First-principles data

DFT-LDA predicts that V_N⁰ in Ca₂NI (#194) (calculated in a cell of 32 atoms) (remark: doubtful) has a total spin moment per cell of 0.000 Bohr magnetons and a largest on-site spin moment of 0.000 Bohr magnetons.

DFT (r2SCAN) predicts that Cu_Cd (site 2 of 2) in cadmium pyroborate (#2) (site fraction 1/8) has a total spin moment per cell of 1 Bohr magnetons and a largest on-site spin moment of 0.725 Bohr magnetons.

PBEsol+U gives Cu_Hg (site 2 of 2) in MgHg₂ZnS₄ (magnesium mercury zinc sulfide) (#156) (site fraction 1/8) (remark: doubtful: the moment doesn't fit the electron count, so bands are partly filled on this k-mesh) a total spin moment per cell of 0.556 Bohr magnetons and a largest on-site spin moment of 0.117 Bohr magnetons.

DFT (r2SCAN) gives Sc_Ga⁰ in Sc-Co-Ga compound Sc₃Co₂Ga (#123) (calculated in a cell of 24 atoms) (remark: doubtful) a total spin moment per cell of 5.216 Bohr magnetons.

TM predicts that Ni_Cr in CrAuF₆ (chromium gold fluoride) (#148) (site fraction 1/4) has a total spin moment per cell of 8.001 Bohr magnetons and a largest on-site spin moment of 2.034 Bohr magnetons.

rVV10 predicts that Re substituting for Sb (next to 6 Se) in Sb2Se2Te (R3m) (1 in 14) has a total spin moment per cell of 2 Bohr magnetons and a largest on-site spin moment of 1.210 Bohr magnetons.

DFT (PBEsol) gives V_Al⁰ in Sc₃Al₃WO₁₂ (scandium aluminum tungsten oxide) (#146) (calculated in a cell of 38 atoms) a total spin moment per cell of 1 Bohr magnetons and a largest on-site spin moment of 0.544 Bohr magnetons.

vdW-DF-cx gives Sb substituting for Cu in delafossite CuAlO2 (R-3m) (1 in 13) a total spin moment per cell of 1.999 Bohr magnetons and a largest on-site spin moment of 0.326 Bohr magnetons.

DFT (r2SCAN) predicts that Re substituting for Ru in Na4RuH6 (R-3c) (1 in 4) has a total spin moment per cell of 1 Bohr magnetons.

r2SCAN+D3(BJ) predicts that Na substituting for Hf in cotunnite HfO2 (Pnma) (1 in 8) has a total spin moment per cell of 3 Bohr magnetons and a largest on-site spin moment of 0.687 Bohr magnetons.

MS0 gives F_O (site 2 of 4) in TeSO₄ (#9) (site fraction 1/16) a total spin moment per cell of 1 Bohr magnetons and a largest on-site spin moment of 0.356 Bohr magnetons.

DFT (r2SCAN) predicts that V_Sc⁰ (site 2 of 2) in Sc₄InN₅ (scandium indium nitride) (#166) (calculated in a cell of 30 atoms) (remark: doubtful: the moment doesn't fit the electron count, so bands are partly filled on this k-mesh) has a total spin moment per cell of 1.935 Bohr magnetons and a largest on-site spin moment of 0.359 Bohr magnetons.

rev-vdW-DF2 gives Pd_In in zinc blende indium nitride (site fraction 1/16) a total spin moment per cell of 2.902 Bohr magnetons and a largest on-site spin moment of 1.166 Bohr magnetons.

DFT (r2SCAN) gives S_Br in Rb₂SeBr₄ (#139) (site fraction 1/16) a total spin moment per cell of 1 Bohr magnetons and a largest on-site spin moment of 0.283 Bohr magnetons.

r2SCAN+rVV10 predicts that V_Rb⁰ (7-fold site) in Rb₂FeI₄ (rubidium iron iodide) (#4) (calculated in a cell of 28 atoms) has a total spin moment per cell of 17 Bohr magnetons and a largest on-site spin moment of 3.667 Bohr magnetons.

DFT (r2SCAN) gives Be substituting for Si in Mg2SiO4 (Fd-3m) (1 in 4) a total spin moment per cell of 2 Bohr magnetons and a largest on-site spin moment of 0.365 Bohr magnetons.

vdW-DF gives C substituting for P (site 1 of 2) in Al5P2As2Sb (R3m) (1 in 8) (remark: doubtful: the moment doesn't fit the electron count, so bands are partly filled on this k-mesh) a total spin moment per cell of 0.556 Bohr magnetons and a largest on-site spin moment of 0.096 Bohr magnetons.

DFT (r2SCAN) predicts that Ru_Cu in stannite-type CZTSe (site fraction 1/8) has a total spin moment per cell of 2.916 Bohr magnetons and a largest on-site spin moment of 1.876 Bohr magnetons.

MS-PBEl predicts that In_Nb in strontium aluminum niobate (#225) (site fraction 1/4) (remark: doubtful: the moment doesn't fit the electron count, so bands are partly filled on this k-mesh) has a total spin moment per cell of 1.546 Bohr magnetons and a largest on-site spin moment of 0.123 Bohr magnetons.

DFT (PBEsol) gives Ca_Lu in LuO₂ (lutetium oxide) (#12) (site fraction 1/8) a total spin moment per cell of 0.939 Bohr magnetons and a largest on-site spin moment of 0.088 Bohr magnetons.

HLE16 gives Pd substituting for Al in wurtzite AlN (P63mc) (1 in 36) a total spin moment per cell of 3 Bohr magnetons and a largest on-site spin moment of 1.148 Bohr magnetons.

DFT-LDA predicts that V_Ge⁰ (site 1 of 3) in SiGe (#186) (calculated in a cell of 36 atoms) (remark: doubtful) has a total spin moment per cell of 0.482 Bohr magnetons and a largest on-site spin moment of 0.079 Bohr magnetons.

hybrid DFT (HSE06) predicts that S_Cl in potassium hexachloromanganate(IV) (#225) (site fraction 1/24) has a total spin moment per cell of 13 Bohr magnetons and a largest on-site spin moment of 3.276 Bohr magnetons.

DFT (PBEsol) gives Bi substituting for Se in SrLaAsSe (R3m) (1 in 7) (remark: doubtful) a total spin moment per cell of 0.482 Bohr magnetons and a largest on-site spin moment of 0.065 Bohr magnetons.

DFT (PBEsol) predicts that Mn_Ta in tantala (#59) (with 25% manganese) has a total spin moment per cell of 2 Bohr magnetons and a largest on-site spin moment of 1.526 Bohr magnetons.

r2SCAN+D3(BJ)-ATM gives Zn_Ga (site 2 of 3) in ScGa₃Al₃N₇ (scandium gallium aluminum nitride) (#160) (with 16.7% zinc) (remark: doubtful: the moment doesn't fit the electron count, so bands are partly filled on this k-mesh) a total spin moment per cell of 0.750 Bohr magnetons and a largest on-site spin moment of 0.344 Bohr magnetons.

DFT (r2SCAN) predicts that I_S (5-fold site) in RbAlS₂ (rubidium aluminum sulfide) (#40) (site fraction 1/16) has a total spin moment per cell of 1 Bohr magnetons and a largest on-site spin moment of 0.138 Bohr magnetons.

DFT (PBEsol) gives Ga substituting for Nb in wolframite-type ScNbO4 (P2/c) (1 in 4) a total spin moment per cell of 1.999 Bohr magnetons and a largest on-site spin moment of 0.401 Bohr magnetons.

r2SCAN+D3(BJ)-ATM predicts that Br_O (next to 1 Sn and 2 Ti) in Sn₂TiO₄ (tin titanium oxide) (#135) (site fraction 1/16) has a total spin moment per cell of 1 Bohr magnetons and a largest on-site spin moment of 0.358 Bohr magnetons.

TASK predicts that Se_Cr⁰ in CrSbSe (#198) (calculated in a cell of 24 atoms) has a total spin moment per cell of 22 Bohr magnetons and a largest on-site spin moment of 3.643 Bohr magnetons.

hybrid DFT (HSE06) predicts that a neutral Se vacancy (4-fold site) in Mn4CrSe8 (R-3m) (26-atom cell) has a total spin moment per cell of 38 Bohr magnetons and a largest on-site spin moment of 4.372 Bohr magnetons.

optPBE-vdW gives As_O in delafossite ScCuO₂ (#166) (with 12.5% arsenic) a total spin moment per cell of 0.966 Bohr magnetons and a largest on-site spin moment of 0.181 Bohr magnetons.